First-principles data

## [Ge(H2PO4)2(OH)3]⁻(aq), trigonal bipyramidal, singlet, ligand bound by 2 phosphoryl O, protonated at phosphoryl O ×4; ligand, in any protonation state: phosphate
B3LYP-D4/C-PCM with no outer waters results
shortest Ge–O bond length to the ligand's phosphoryl O atoms: 1.930 Å
maximum Ge–O_phosphoryl distance: 1.947 Å
shortest bond distance r(Ge–OH): 1.780 Å
d_max(Ge–OH): 1.812 Å